According to r2SCAN, SrGa2Sn3 in No. 31 has a formation energy from the elements of -0.36 eV atom⁻¹.

At the r2SCAN+rVV10 level, InNbF8 in No. 14 shows a formation energy from the elements of -3.11 eV atom⁻¹.

At the r2SCAN level, Mn2FeCo in C2/m shows a formation energy from the elements of -0.09 eV atom⁻¹.

According to r2SCAN, Ca2Pd2O5 in P21/m has a formation energy from the elements of -1.75 eV atom⁻¹.

According to r2SCAN, Sn3Ge2 in No. 147 has a formation energy from the elements of 0.04 eV atom⁻¹.

According to r2SCAN, Zr3CoZn in No. 26 has a formation energy from the elements of -0.22 eV atom⁻¹.

According to r2SCAN+rVV10, IrWO5 in No. 47 has a formation energy from the elements of -1.47 eV atom⁻¹.

At the r2SCAN level, FrRb2As in No. 63 shows a formation energy from the elements of -0.36 eV atom⁻¹.

At the r2SCAN+rVV10 level, PtSiSb2 in No. 29 (non-spin-polarized) shows a formation energy from the elements of -0.36 eV atom⁻¹.

According to r2SCAN, Sr4CaSi2 in No. 12 has a formation energy from the elements of -0.42 eV atom⁻¹.

At the r2SCAN+U level, BaNi2Cl6 in No. 2 shows a formation energy from the elements of -1.63 eV atom⁻¹.

At the r2SCAN level, Rh2FeAl in No. 139 shows a formation energy from the elements of -0.72 eV atom⁻¹.

At the r2SCAN+rVV10 level, Mn2Te2Se in P63/mmc shows a formation energy from the elements of -0.54 eV atom⁻¹.

According to r2SCAN, TiV5Ga2 in R3m has a formation energy from the elements of -0.26 eV atom⁻¹.

At the r2SCAN level, Sc2RhSi2 in No. 12 shows a formation energy from the elements of -1.04 eV atom⁻¹.

At the r2SCAN+rVV10 level, AuSbF2 in No. 1 shows a formation energy from the elements of -1.62 eV atom⁻¹.

According to r2SCAN+rVV10, LaMn2SnBi5 in P3m1 has a formation energy from the elements of -0.26 eV atom⁻¹.

According to r2SCAN, ZrMo2O6 in P42/mnm has a formation energy from the elements of -2.53 eV atom⁻¹.

According to r2SCAN, MnGa in P21 has a formation energy from the elements of -0.13 eV atom⁻¹.

At the r2SCAN level, Zr2IrSn in No. 62 shows a formation energy from the elements of -0.69 eV atom⁻¹.

According to r2SCAN, Ba2SnMo2O10 in No. 2 (non-spin-polarized) has a formation energy from the elements of -2.48 eV atom⁻¹.

At the r2SCAN+U+rVV10 level, Fe4Ta2O9 in No. 5 shows a formation energy from the elements of -2.29 eV atom⁻¹.

At the r2SCAN level, Sr2Mg3O5 in Immm shows a formation energy from the elements of -2.85 eV atom⁻¹.

According to HSE06+D3, RuO3 in No. 4 has a formation energy from the elements of -0.51 eV atom⁻¹.